First-principles data

ordered CuIn₀.₅Al₀.₅Te₂ (I-42m), (100) slab, 6.1 Å film | PBEsol | ionization potential 4.72 eV
CuPdLu₂ (Pmc2₁) | PET-OMat-S (machine-learned potential) | bulk modulus 85 GPa
full-Heusler SnRu₂Zr, neutral antisite ruthenium on the tin sublattice (RuSn), 32-atom cell, from the pure elements | LDA (remark: doubtful: it includes the strain energy of another functional's geometry) | defect formation energy 3.44 eV
CoPt3 (Pm-3m) | WC | density of states within about 0.4 eV of the Fermi level 1.315 states/eV per atom | spin polarisation near the Fermi level -43.59 % | largest spin moment on one atom 1.895 μB [expt.: ordered moment = 1.64 μB (Cu3Au type, for Co, atomically ordered)]